Calculated properties

Ti5Rh4Ga [P4/mmm] / r2SCAN meta-GGA / dip position in the reflection spectrum: 540 nm / dip reflectivity R_dip: 45 %
Pd3Sn2S2 [I213] / r2SCAN meta-GGA / dip position in the reflection spectrum: 530 nm / dip reflectivity R_dip: 41 %
SrPt2Si [P6222] / r2SCAN meta-GGA / dip position in the reflection spectrum: 620 nm / dip reflectivity R_dip: 38 %
C4Ta3Y [Cmmm] / r2SCAN meta-GGA / dip position in the reflection spectrum: 600 nm / dip reflectivity R_dip: 30 %
BiCdSb [P3m1] / r2SCAN+rVV10 / dip position in the reflection spectrum: 630 nm / dip reflectivity R_dip: 75 %
Pd3Tl2S2 [R-3m] / r2SCAN meta-GGA / dip position in the reflection spectrum: 410 nm / dip reflectivity R_dip: 32 %
La3RhSe2 [I4/mmm] / r2SCAN+rVV10 / dip position in the reflection spectrum: 570 nm / dip reflectivity R_dip: 24 %
RhSnY [Pnma] / r2SCAN meta-GGA / dip position in the reflection spectrum: 670 nm / dip reflectivity R_dip: 39 %